Calculated properties

DFT-r2SCAN predicts that Ir1 Y1 Zn1 (space group Cmcm) has an elastic stiffness C44 of 47.8 GPa, an elastic stiffness C55 of 64.9 GPa and an elastic stiffness C66 of 52.2 GPa.